{"compound": "NbBSe", "space_group": "R-3m", "method": "HSE06+D3(BJ)", "formation energy per atom [eV/atom]": -1.00}
{"compound": "TiMo2", "space_group": "Cmcm", "method": "HSE06", "formation energy per atom [eV/atom]": -0.10}
{"compound": "Sb2S2Te", "space_group": "R-3m", "method": "rev-vdW-DF2", "formation energy per atom [eV/atom]": -0.21}
{"compound": "FeRu2Al", "space_group": "R-3m", "method": "MS2", "remark": "doubtful: it includes the strain energy of another functional's geometry", "formation energy per atom [eV/atom]": -0.35}